{"compound": "gas-phase ligand exchange Ir(CH2CHCHCH2)Cp + AlH3 → IrH(CH2CHCHCH2) + AlH2Cp", "method": "transition-state theory with Eckart tunneling on r2SCAN-D4//ωB97X-D3(BJ)", "remark": "not checked against measurements; in ωB97M-V at 300 °C it's limited by the products' separation, so only an upper bound; one step's saddle wasn't found in DFT", "log10 of the rate constant in cm³ molecule⁻¹ s⁻¹ (100 °C, high-pressure limit)": -27.0, "log10 of the rate constant in cm³ molecule⁻¹ s⁻¹ (200 °C, high-pressure limit)": -22.7, "log10 of the rate constant in cm³ molecule⁻¹ s⁻¹ (300 °C, high-pressure limit)": -19.9, "log10 of the rate constant in cm³ molecule⁻¹ s⁻¹ (400 °C, high-pressure limit)": -17.9}
{"compound": "vapor-phase ligand metathesis of GeH₄ with AlCl₃ giving GeH₃Cl and AlHCl₂", "method": "transition-state theory with Eckart tunneling on ωB97M-V//ωB97X-D3(BJ)", "remark": "not checked against measurements", "log10 of the rate constant in cm³ molecule⁻¹ s⁻¹ (100 °C, high-pressure limit)": -24.2, "log10 of the rate constant in cm³ molecule⁻¹ s⁻¹ (200 °C, high-pressure limit)": -21.8, "log10 of the rate constant in cm³ molecule⁻¹ s⁻¹ (300 °C, high-pressure limit)": -20.1, "log10 of the rate constant in cm³ molecule⁻¹ s⁻¹ (400 °C, high-pressure limit)": -19.0}